## GaAs in F-43m, C on Ga's site at the Ga core of the Frank partial of vacancy type, Burgers vector 1/3⟨111⟩, line along ⟨110⟩, fault plane (111), lowest core structure found, one defect per 16.0 Å of line
r2SCAN meta-GGA results
remark: this method missed its lab check in Si; includes the potential of a charged line, which depends on the cell
Eb to the dislocation (Eb > 0 attractive), EF − E_VBM = 0.09 eV: 1.40 eV
Eb to the dislocation (Eb > 0 attractive), EF − E_VBM = 0.85 eV: 2.57 eV

## the reaction Sc(cyclo[CCHCHCHCH])Cp2* → ScCp2* + cyclo[CCHCHCHCH]* on Al/Sc-terminated Al3Sc(111)
harmonic transition-state theory on optB88-vdW//rev-vdW-DF2 results
remark: the same calculation in rev-vdW-DF2 missed its lab check on barriers; the surface itself rearranges; an adsorbate's ring lies on the surface, and has nearly left its metal
decadic logarithm of the forward rate coefficient in s⁻¹ at 200 °C: 4.5
decadic logarithm of the forward rate coefficient in s⁻¹ at 300 °C: 5.8
decadic logarithm of the forward rate coefficient in s⁻¹ at 400 °C: 6.8

## interstitially incorporated Ca in amorphous Ta₃N₅, charge +2, Fermi level at mid-gap, mean over cells' lowest sites
r2SCAN meta-GGA results
remark: not checked against measurements; a learned potential made the glass
solution energy relative to bulk Ca: -5.03 eV
solution energy relative to an isolated Ca atom: -7.14 eV

## 2×2 Ga adatom structure of clean GaN(0001), neutral Sb atom on N's site, 1.05 nm² cell
HSE06-D3(BJ)//r²SCAN+rVV10 results
remark: r2SCAN+rVV10 missed its lab check; includes a rearrangement of the surface
fourth-layer segregation energy, referenced to the sixth layer, negative if favourable: -0.84 eV

## amorphous oxide of In and Zn in the atomic ratio 2:1, Zn atom (bonded to 4 O; 3.53 Å from the defect) at interstitial H (charge -1; as a hydroxyl; nearest metals Zn at 2.4 Å, Zn at 2.6 Å, In at 2.7 Å, In at 2.8 Å and In at 2.8 Å)
HSE06 on r²SCAN geometries results
remark: such values missed their lab check; a learned potential made the glass; it may ionize in a larger cell; metals trap two of the electrons, and in HSE06 such forms are almost never as stable as charge +1
electric quadrupole interaction constant C_Q(⁶⁷Zn): 17.9 MHz

## I-covered Ru(0001) at a coverage of 7.9 I atoms/nm², starting from the clean surface, removal of one surface atom as RuI3(g), 0.76 nm² cell
rev-vdW-DF2//r²SCAN+rVV10 results
remark: not checked against measurements; an upper bound
lowest-energy removal cost among the sites examined, any ligands taken off the surface: 5.66 eV

## SiH₂I₂ on Ru/Si-terminated RuSi(110) (CsCl type) with 12.3 O/nm² precoverage, 0.97 nm² cell
rev-vdW-DF2 results
remark: this method missed its lab check on clean surfaces; the surface itself rearranges; the layer rearranges into a lower form than its reference; it may split as it lands; the search may have missed a lower arrangement of the layer; may include a further rebuilding of the surface
surface binding energy of the adsorbate, Eb (negative if bound): -0.60 eV

## non-crystalline In–Ga–Zn oxide with [In]:[Ga]:[Zn] = 1:1:2, Ga atom (bonded to 4 O; 3.99 Å from the defect) at an O vacancy holding one H (charge +1; as H on metal; the missing O was bonded to 1 Ga and 3 Zn; nearest metals Zn at 1.8 Å, Zn at 1.8 Å, Zn at 2.2 Å, Ga at 2.7 Å and Zn at 3.3 Å)
r2SCAN meta-GGA results
remark: such values missed their lab check; a learned potential made the glass; the sign means little, as η is near 1
NQCC C_Q for Ga-71: -12.3 MHz
quadrupole asymmetry parameter η: 0.98

## sphalerite-type CdTe, Hf at the Cd position
r²SCAN+rVV10 with HSE06 band edges + a polaron self-interaction correction results
remark: such peaks were too low in GaN
photoluminescence peak energy for radiative recombination of a valence-band hole with the defect in charge state +1: 1.02 eV

## TaN in P6̄m2, In diffusion via vacancies, on N's site, paired with a vacancy of N
r2SCAN meta-GGA results
remark: not checked against measurements; may not be converged with the cell's size; a structure wasn't relaxed in its final electronic state
binding energy of the solute–vacancy pair (positive values mean binding): 1.01 eV

## α-quartz SiO₂(0001) with 9.7 geminal silanols per nm², F-substituted at 9.7 OH sites per nm², one impact of a neutral 50 eV Ar atom, incident along the normal, on a line that passes 1.19 Å from F 1.3 Å above the top and 1.39 Å from Si at the top, slab at 0 K, depths below the host's highest atom, negative above it
r²SCAN molecular dynamics results
remark: one trajectory, not a mean
projectile depth position (t = 378.8 fs): -3.25 Å

## amorphous oxide of Ga and Zn in the atomic ratio 5:1, O atom (bonded to 3 Ga; 3.60 Å from the defect) at interstitial H (charge +1; as a hydroxyl; nearest metals Ga at 2.4 Å, Ga at 2.5 Å, Ga at 2.7 Å, Ga at 3.1 Å and Ga at 3.4 Å)
LAK on r²SCAN geometries results
remark: such values missed their lab check; a learned potential made the glass; includes a lasting rearrangement of the glass
NQCC C_Q for ¹⁷O: 5.96 MHz